DFT results

Co2HfSi2 in I4/mmm, Bi substituting for Si, 1 in 10; r2SCAN meta-GGA; density of states within about 0.4 eV of the Fermi level: 0.545 states/eV per atom
Ti3GeN in Cmcm, neutral Ti vacancy (14-fold site), 30-atom cell; DFT (PBEsol); density of states within about 0.4 eV of the Fermi level: 0.561 states/eV per atom
VWGeSi3 in P4mm, Sb substituting for Ge, 1 in 4; r2SCAN meta-GGA; density of states within about 0.4 eV of the Fermi level: 0.289 states/eV per atom
cubic Co2Nb in #227, Sc-on-Nb substitution (Sc_Nb), on 1 of 8 sublattice sites; r2SCAN meta-GGA; density of states within about 0.4 eV of the Fermi level: 1.032 states/eV per atom; spin polarisation near the Fermi level: -9.73 %
tetragonal Rh4ScLa2P3 in #115, As-on-P substitution (As_P) (8-fold site), on 1 of 12 sublattice sites; DFT (PBEsol); density of states within about 0.4 eV of the Fermi level: 0.578 states/eV per atom
monoclinic Al7Ag2Y3 in #12, Zn-on-Al substitution (Zn_Al) (6-fold site), on 1 of 21 sublattice sites; HSE06 hybrid DFT; density of states within about 0.4 eV of the Fermi level: 0.315 states/eV per atom
monoclinic Sc6Sb5Se in #12, neutral interstitial O (O_i), calculated in a cell of 36 atoms; DFT (PBEsol); density of states within about 0.4 eV of the Fermi level: 0.253 states/eV per atom
trigonal Mo3TiS4Se4 in #156; r2SCAN+D3(BJ); density of states within about 0.4 eV of the Fermi level: 0.130 states/eV per atom
tetragonal NbTi4Hf2N7 in #107, Zr-on-Ti substitution (Zr_Ti) (site 4 of 4), Zr doping level: 25%; r2SCAN+SOC; density of states within about 0.4 eV of the Fermi level: 0.401 states/eV per atom
Ni3AuSn6 in C2/m; WC; density of states within about 0.4 eV of the Fermi level: 0.386 states/eV per atom
hexagonal SnCu3 in #194; r2SCAN+rVV10; density of states within about 0.4 eV of the Fermi level: 0.269 states/eV per atom
hexagonal Sc5Si3 in #193; r2SCAN+SOC; density of states within about 0.4 eV of the Fermi level: 0.605 states/eV per atom